{"compound": "diamond cubic silicon", "space_group": "Fd-3m", "system": "defect pair of Fe at an interstitial site and H at an interstitial site, charge 0, spin 3/2, about Cs symmetry, nucleus: Si with 3 Si at 2.36 to 2.42 Å and 1 Fe at 2.44 Å, 2.44 Å from the atom with the most spin", "method": "DD-PBE0 on HSE06 geometries", "remark": "the isotropic part lacks core polarization", "isotropic ²⁹Si hyperfine coupling a [MHz]": -26.3, "axial ²⁹Si hyperfine coupling b (A∥ = a + 2b) [MHz]": -6.18}